Calculated properties

cubic intermetallic Mg$_{7}$Hf in Fm$\bar{3}$m | MACE-MPA-0 (machine-learned potential) | atomic volume 22.7 Å^3/atom
monoclinic Nb$_{2}$CN in C2/m, -4.5% isotropic strain within the (001) plane | PET-OMat-S (machine-learned potential) | atomic volume 10.7 Å^3/atom
CdHgZn2S4 in P3m1, P3m1 order with 20% unlike pairs | Stillinger-Weber (force field) | atomic volume 22.2 Å^3/atom
rhombohedral Sn$_{2}$Si$_{3}$C$_{4}$Ge in R3m, 6 GPa | rev-vdW-DF2 | atomic volume 14.0 Å^3/atom